{"compound": "hydroxylated monoclinic HfO2(001), with 7.6 bridging OH per nm²", "system": "surface Hf atom (bonded to 6 O; 1.5 Å below the adsorbate-free surface's top heavy atom) beside reacted Zr(NMe2)4 (turned into C8H26N4Zr (with H2 from the slab, on O)), coverage 0.95 per nm²", "method": "PBEsol ΔSCF on r²SCAN+rVV10 geometries", "remark": "its lab check passed, but had no case like this; its calibration, in a metal, may not carry over; other products may be lower; less sure for a transition metal in a compound", "E_B(Hf 4f7/2) (adsorbate-free surface E_vac = 0, calibrated to one experimental line) [eV]": 20.69}